Computed values

PBEsol ΔSCF on r2SCAN+rVV10 geometries gives a surface Mo atom (bonded to H and 10 Mo; level with the adsorbate-free surface's top heavy atom; one of 6 alike) beside reacted PH3 (split into P (on Mo) and 3 × H (on Mo)) on bare Mo(110) (coverage 0.89 per nm²) (remark: its lab check passed, but had no case like this; other products may be lower) a Mo 3d5/2 core-level binding energy relative to E<sub>F</sub> (calibrated against one experimental peak) of 227.72 eV and a ΔE<sub>B</sub>(Mo 3d5/2) relative to the substrate line of -0.18 eV.